DFT results

a 3-atom Cu cluster on θ-TaN(0001), with a full layer of NH in the places of the next N by DFT (PBEsol) (remark: an idealized termination; the same calculation in r2SCAN+rVV10 missed its lab check; reactions weren't searched for, so a lower one may exist) -> energy of the configuration with broken surface bonds relative to the lowest-energy intact one -0.22 eV
Fe_6/SiO2(101) (α-cristobalite, 2.4 OSiMe3 nm⁻², 2.4 OH nm⁻²) by r²SCAN+rVV10 (remark: this method missed its lab check; reactions weren't searched for, so a lower one may exist) -> energy of the configuration with broken surface bonds relative to the lowest-energy intact one -2.78 eV
2-atom Ti cluster on the β-Si3N4(10-10) surface with NH2 and NH groups at 4.5 and 4.5 per nm², respectively by r²SCAN+rVV10 (remark: this method missed its lab check; reactions weren't searched for, so a lower one may exist) -> energy of the configuration with broken surface bonds relative to the lowest-energy intact one -2.33 eV